* CaGeAs2 (I-42d): r2SCAN hole effective mass mh* harmonically averaged over directions 0.282 m0
* RbMgCuTe2 (I-4m2, tetragonal), +3% uniaxial deformation along [110]: LDA (remark: doubtful) hole effective mass mh* harmonically averaged over directions 0.494 m0
* ordered In0.125Ga0.625Al0.25As (C2, monoclinic), pressure: 1.5 GPa: GLLB-SC hole effective mass mh* harmonically averaged over directions 0.163 m0
* AsS2 (C2/m): vdW-DF-C09 hole effective mass mh* harmonically averaged over directions 0.378 m0
* InGaAl5As7 (R3m): LDA hole effective mass mh* harmonically averaged over directions 0.227 m0
* BaSrCl4 (P4/mmm), +1.6% biaxial strain in the (110) plane: PBEsol hole effective mass mh* harmonically averaged over directions 1.059 m0, energy relative to the unstrained structure 3.190 meV atom⁻¹, mean in-plane stress (negative in compression) 1.095 GPa
* GeBiTe3 (P-31m, trigonal): r2SCAN+D3(BJ) hole effective mass mh* harmonically averaged over directions 0.372 m0
* scheelite-type LuVO4 (I41/a), +1.6% biaxial strain in the (001) plane, other dimensions held: PBEsol (remark: doubtful) hole effective mass mh* harmonically averaged over directions 2.126 m0
* HfZr2S3Se3 (Cm), +0.8% biaxial strain in the (001) plane: HLE16 hole effective mass mh* harmonically averaged over directions 0.991 m0
* zinc-blende cadmium(II) selenide (F-43m, cubic), +1.5% uniaxial deformation along [111]: GLLB-SC hole effective mass mh* harmonically averaged over directions 0.245 m0 [measured: unstrained CdSe (P63mc): hole mass 0.6 m_e]
* ZnBiAsO5 (P-1): PBEsol (remark: doubtful) hole effective mass mh* harmonically averaged over directions 2.390 m0
* C28H14S2 (P-1, triclinic): LDA hole effective mass mh* harmonically averaged over directions 2.336 m0
* CdI2-type silicon(IV) sulfide, shear strain of +2.25% between the [0001] and [11-20] directions: rMS-RPBEl (remark: doubtful) hole effective mass mh* harmonically averaged over directions 0.518 m0
* Sb2S2Se (R-3m, rhombohedral): HSEsol (remark: doubtful) hole effective mass mh* harmonically averaged over directions 0.789 m0
* InGeO3 (P-31m, trigonal): LAK hole effective mass mh* harmonically averaged over directions 0.922 m0
* C2Cl4N3P (Cmcm): r2SCAN+D3(BJ) hole effective mass mh* harmonically averaged over directions 1.808 m0
* B5PAs3Sb (R3m, rhombohedral), -1% isotropic strain within the (0001) plane: r2SCAN+D3(BJ) hole effective mass mh* harmonically averaged over directions 0.284 m0
* CsNa2Sb (R3m, rhombohedral): r2SCAN hole effective mass mh* harmonically averaged over directions 0.564 m0
* ordered Ba0.5Ca0.5Mg2P2 (Cmme, orthorhombic): r2SCAN (remark: doubtful) hole effective mass mh* harmonically averaged over directions 0.513 m0
* C6Al2Cl10N2S4 (P-1, triclinic), -1% uniaxial deformation along [001]: r2SCAN+D3(BJ) (remark: doubtful) hole effective mass mh* harmonically averaged over directions 2.804 m0
* HfSeCl2 (R3m, rhombohedral): LDA (remark: doubtful) hole effective mass mh* harmonically averaged over directions 0.610 m0
* SiC (carborundum) (P3m1, trigonal): EV93 hole effective mass mh* harmonically averaged over directions 0.580 m0, median optical transition energy 7.583 eV [measured: SiC (4H, P63mc): hole mass 1 m_e (300 K)]
* α-tungsten(VI) chloride: vdW-DF-C09 hole effective mass mh* harmonically averaged over directions 0.993 m0
* ordered Ga0.5Al0.5BAs2 (Ima2, orthorhombic): r2SCAN hole effective mass mh* harmonically averaged over directions 0.205 m0, relative energy E_rel (reference: Amm2 ordering) 15.63 meV atom⁻¹
* ordered Zr0.75Ti0.25O2 (P-43m, cubic): HSE12 (remark: doubtful) hole effective mass mh* harmonically averaged over directions 2.298 m0
* Ti2PdS6 (P-1, triclinic): MS-B86bl (remark: doubtful) hole effective mass mh* harmonically averaged over directions 1.059 m0
* BaYNaSe3 (Cmcm): PBEsol hole effective mass mh* harmonically averaged over directions 0.472 m0
* ordered AlTa0.5Nb0.5O4 (Cm, monoclinic), -3% (100) biaxial strain, out-of-plane dimension fixed: PBEsol hole effective mass mh* harmonically averaged over directions 2.701 m0, energy relative to the unstrained structure 33.82 meV atom⁻¹, mean in-plane stress (negative in compression) -15.89 GPa
* ordered Ga0.75Al0.125In0.125As0.875Sb0.125 (Cm, monoclinic), -0.5% uniaxial deformation along [001]: LAK hole effective mass mh* harmonically averaged over directions 0.190 m0
* Al2TeO6 (P-31m, trigonal): r2SCAN hole effective mass mh* harmonically averaged over directions 0.978 m0
* BaAl2O4 (barium aluminum oxide) (P6_322, hexagonal), uniaxial ε_[0001] = +2.4%, ε⊥ = 0: HSE06 (remark: doubtful) hole effective mass mh* harmonically averaged over directions 2.013 m0
* Rb2CaSe2O8 (R-3m, rhombohedral): OFR2 (remark: doubtful) hole effective mass mh* harmonically averaged over directions 3.891 m0